DFT results

* Pb4S3Se in P2_1/m, #11: r2SCAN theoretical bandgap energy 0.67 eV